Simulation summary

We ran PET-OMat-S (machine-learned potential) on orthorhombic Ir<sub>2</sub>RhAg (Pmm2) and found that its Voigt–Reuss–Hill shear modulus is 96.15 GPa, its VRH-averaged elastic modulus E is 250.4 GPa, its Poisson's ratio (Voigt–Reuss–Hill average) is 0.302, its longitudinal wave velocity of the polycrystalline aggregate is 4.554 km/s, its isotropic aggregate V<sub>S</sub> is 2.424 km/s and its Debye characteristic temperature from elastic data is 326.2 K.
We ran DFT (r2SCAN) on orthorhombic YZrZn<sub>2</sub> (Amm2) and found that its ρ is 6.191 g/cm³, its average distance from each atom to its closest neighbor is 2.778 Å, its unit cell dimension a is 4.285 Å, its unit cell dimension b is 3.515 Å, its c is 11.07 Å and its ⟨d⟩ from the Zn site to its 9 NNs is 2.897 Å.
When orthorhombic In<sub>2</sub>Ga<sub>2</sub>N<sub>3</sub>As (Pmm2) (+1.2% (010) biaxial strain) is calculated with DFT (r2SCAN), the unit cell dimension a is 3.521 Å, the unit cell dimension b is 3.578 Å, the c is 10.24 Å, the ρ is 6.257 g/cm³, the average distance from each atom to its closest neighbor is 2.112 Å and the shortest N–X distance (X in the first shell) is 2.024 Å.
We ran LDA+SOC on 1T-TaTe<sub>2</sub> (P-3m1) and found that its electronic density of states near the Fermi level (within about 0.2 eV) is 0.607 states/eV per atom and its average v<sub>F</sub> is 5.019 10⁵ m/s.